First-principles data

## rhombohedral TiBaO<sub>3</sub> [R3m], K<sub>i</sub> center
r2SCAN meta-GGA results
remark: this charge state isn't settled
nearest-neighbour K–O distance, charge state 0: 2.20 angstrom

## N adatom layer on the (111) face of molybdenum, 1.2 nm² cell
r²SCAN+rVV10//rev-vdW-DF2 results
average formation energy per adsorbed species at 0.8 per square nanometre, relative to N<sub>2</sub> in the gas phase: -1.66 eV
average formation energy per adsorbed species at 5.8 per square nanometre, relative to N<sub>2</sub> in the gas phase: -1.69 eV

## Ca-substituted polar orthorhombic HfO<sub>2</sub> with Ca on 3.12% of cation sites and 1.56% of the O sites vacant to compensate it, (001) film at -2% biaxial strain, one quasi-random Hf31CaO63 cell, single domain, axis 1 the long one and 3 along the polarization as counted from fluorite
r2SCAN meta-GGA results
remark: not checked against measurements
stiffness tensor element c<sub>11</sub>: 447 GPa
stiffness tensor element c<sub>22</sub>: 409 GPa
stiffness tensor element c<sub>33</sub>: 430 GPa
stiffness tensor element c<sub>23</sub>: 151 GPa
stiffness tensor element c<sub>13</sub>: 140 GPa
stiffness tensor element c<sub>12</sub>: 195 GPa

## amorphous SiO2 with 4.1 OH per nm², C atom (in C8H20HfO4; bonded to 2 H, O and C; C-O 1.41 Å, C-C 1.52 Å; one of 3 alike) of reacted Hf(OEt)4 (split into C6H15HfO3 (on O) and C2H5O (on Si)), coverage 0.34 per nm²
HSE06 ΔSCF on r²SCAN+rVV10 geometries results
remark: not checked against measurements; one small patch, and a learned potential made the glass; the surface is metastable, as it has a lower form; other products may be lower
core-level C 1s binding-energy shift (relative to C bonded to 2 H, O and C in gaseous Hf(OEt)4): -0.45 eV